Computed values

amorphous In-Ga oxide (In:Ga = 3:1), O atom (bonded to 4 In; 4.00 Å from the defect) at interstitial H (charge +1; as a hydroxyl; nearest metals In at 2.6 Å, In at 2.6 Å, Ga at 2.8 Å, In at 2.8 Å and In at 3.2 Å) / HSE06 on r2SCAN geometries (remark: such values missed their lab check; a learned potential made the glass; includes a lasting rearrangement of the glass) / C_Q(¹⁷O) 3.08 MHz
amorphous In2O3, O atom (bonded to 4 In at 2.14 to 2.26 Å), defect-free, quenched sample 3 / r2SCAN with semicore states (remark: such values missed their lab check; a learned potential made the glass) / C_Q(¹⁷O) -2.16 MHz
a-InGaZnO₄ cooled at a rate of 3 × 10¹² K/s, O atom (neighbours Ga at 1.85 Å (which has 4 O), Ga at 1.90 Å (4 O), In at 2.08 Å (5 O); 2.53 Å from the defect) at an O vacancy holding one H (charge +1; as H on metal; the missing O was bonded to 1 In and 2 Ga; nearest metals Ga at 1.5 Å, Ga at 2.0 Å, In at 2.5 Å, In at 3.2 Å and Ga at 3.6 Å) / LAK on r2SCAN geometries (remark: such values missed their lab check; a learned potential made the glass; includes a lasting rearrangement of the glass) / C_Q(¹⁷O) 5.87 MHz / EFG tensor asymmetry 0.81
amorphous indium-zinc oxide (1:3 In:Zn), O atom (bonded to 1 In and 2 Zn; 3.25 Å from the defect) at an O vacancy holding one H (charge +1; as H on metal; the missing O was bonded to 2 In and 2 Zn; nearest metals Zn at 1.8 Å, In at 2.2 Å, In at 2.4 Å, Zn at 2.6 Å and Zn at 3.0 Å) / HSE06 on r2SCAN geometries (remark: such values missed their lab check; a learned potential made the glass) / C_Q(¹⁷O) 3.54 MHz